First-principles data

When CaFO8P3 in P2_1 is calculated with r2SCAN meta-GGA, the calculated E_gap is 6.25 eV.
When Al3BC3 in P6_3/mmc is calculated with r2SCAN meta-GGA, the magnetic moment is 0.00 μ_B/atom.